First-principles data

When EuNi₂As₂ (space group I4/mmm) (under biaxial strain of +1.6% in the (001) plane) is calculated with PBE, the ε$_{zz}$ (z normal to the (001) plane) is -1.605 %. When WSnLi$_2$O$_6$ (space group R3, No. 146) is calculated with PET-OMat-S (machine-learned potential) (remark: without LO-TO splitting), the highest phonon wavenumber at q = 0 (without LO–TO splitting) is 829 1/cm. We ran PBE0@PBE on antifluorite ReK$_2$Br$_6$ (remark: not the ground state) and found that its maximum local spin moment is 2.209 μB. When Sb$_2$Ni$_2$Ga$_2$O$_9$ (space group Pbam, No. 55) is calculated with PBE+U, the cell volume per atom is 13.6 Å³ per atom.